With r²SCAN, we obtain for a (110)-oriented surface of strontium oxide [Fm-3m, cubic] (slab thickness 16.4 Å, stepped termination, in-plane cell 5.16 Å × 7.30 Å) (remark: on a k-mesh that may miss the band edges) a calculated slab band gap including surface states of 2.86 eV.
Calculations on the recoil ejection of HfF from the surface of F-modified a-HfO2 (O → 2 F, 2.5 per nm²), initially bare (HfF pushed outward along the surface normal as a whole, 2 Hf-O and 2 Hf-F bonds to the substrate, Hf 1.83 Å under the highest atom, 1.19 nm² surface cell, 0 K) with r²SCAN (remark: a learned potential made the glass; on a coarse k-mesh that may miss the band edges) yield a calculated energy gap of the slab prior to the recoil event of 4.36 eV.
Calculations on the recoil ejection of Cl from the surface of amorphous InGaZnO4 slab, bare before 0.9 HCl per nm² were added (outermost surface Cl, 2-fold coordinated to Zn, kicked straight out along the normal, lateral cell area 1.16 nm², 0 K) with r²SCAN (remark: a learned potential made the glass; on a coarse k-mesh that may miss the band edges) yield a calculated energy gap of the slab prior to the recoil event of 1.80 eV.
Calculations on the recoil ejection of MoCl from the surface of ML MoS2:Cl (Cl in place of S, 1.4 per nm²) (MoCl kicked as a unit along the outward surface normal, shared ligands included, bound by 5 Mo-S and 2 Cl-Mo bonds, Mo 1.77 Å below the topmost atom, 1.40 nm² supercell, T = 0 K) with r²SCAN (remark: on a coarse k-mesh that may miss the band edges) yield a calculated energy gap of the slab prior to the recoil event of 0.45 eV.